Crystal  Symmetry  Case  Functional  Result
hafnium titanate  I-4m2, #119  (110) in-plane biaxial strain of +1.5%, no out-of-plane cell relaxation  RPBE  E_strain 6.252 meV atom⁻¹; avg. in-plane stress (+ = tension) 4.908 GPa
hafnium nickel silicide (Hf2Ni3Si4)  Cmce, #64  (001) in-plane biaxial strain of +1%  r2SCAN meta-GGA  a-axis lattice constant 5.199 Å; lattice parameter b 13.70 Å; unit-cell edge length c 6.776 Å; mass density 8.880 g/cm³; mean nearest-neighbour distance 2.408 Å; minimum first-shell coordination distance d_min of Ni 2.290 Å